| compound | system | theory | remark | result |
|---|---|---|---|---|
| α-cristobalite SiO2(101) slab with single (Q3) silanols at a coverage of 4.9 nm⁻² | C atom (in C4H12N2Sn; bonded to 3 H and N; C-N 1.44 Å) of the adsorbed product of the step O-Sn(NMe2)3* + H → O-Sn(NMe2)2* + HNMe2 (earlier: Sn(NMe2)4 binds at O-H and loses NMe2 as HNMe2), surface coverage 0.61 nm⁻² | r2SCAN+rVV10 | the product may have lower forms | smallest bond length d(C–H) 1.09 Å; d_max(C–H) 1.10 Å; vertical offset Δz from the highest non-H atom of the pre-adsorption surface 3.8 Å |
| pristine molybdenum (110) substrate | C atom (in C8H24N4Ta; bonded to 3 H and N; one of 8 alike) of reacted Ta(NMe2)5 (split into C8H24N4Ta (on Mo) and C2H6N (on Mo)), surface coverage 0.89 nm⁻² | r2SCAN+rVV10 | other products may be lower | smallest bond length d(C–H) 1.09 Å; d_max(C–H) 1.10 Å; C-N bond distance 1.45 Å; vertical offset Δz from the highest non-H atom of the pre-adsorption surface 5.3 Å |